Simulation summary

Within HSE06+D3, monoclinic SBr3 in Cm is found to have an average distance from the S site to its 5 nearest neighbors of 2.405 Å.
monoclinic La2NSF in C2/m was studied in r2SCAN, where its average distance from the S site to its 5 nearest neighbors equals 3.031 Å.